Simulation summary

compound & space group & method & computed maximum gap around the Fermi energy [eV] & computed highest occupied to lowest unoccupied eigenvalue gap [eV] & experimental value \\
\hline
InN & F-43m & DFT-HSE06 & 0.501 & 0.501 & band gap 0.61 eV (zincblende, direct) \\